Calculations on strontium gallium antimonide (Sr₃Ga₂Sb₄) (space group C2/c) with r²SCAN+rVV10 yield a barycentre of the filled part of the Sb 5p band referenced to the valence band edge Ev of -2.29 eV.